Calculated properties

| formula | symmetry | case | method | remark | result |
|---|---|---|---|---|---|
| Li2Mg(SeO3)2 | P-3 | - | r²SCAN+rVV10 | - | E_vac − E_CBM (monolayer) 0.71 eV; geometric thickness of one layer (without vdW radii) 3.93 Å; monolayer strain on release from the crystal -0.2 %; stacking period per layer in the parent crystal 6.22 Å; shortest interatomic distance between layers 3.45 Å |
| C8H4F3N | P21/c | missing F atom (v_F), site 4e at 0.2 0.61 0.25, in equilibrium with the phases into which the crystal would decompose | r²SCAN+rVV10 with HSE06 band edges | further charges may be stable | E_form at the VBM (q = +1) 0.29 eV; E_form at the VBM (q = 0) 1.63 eV |
| chalcopyrite magnesium silicon phosphide | I-42d | neutral missing P atom (v_P), P-rich | DFT (r2SCAN) | - | formation energy of the unrelaxed defect 3.55 eV; total magnetic moment change ΔM 1 μ_B |
| hexagonal gallium nitride | - | As–Ga defect pair (As_N–Ga_i) | DFT (r2SCAN) | - | charge-state transition level (+/3+) referenced to the VBM 1.40 eV |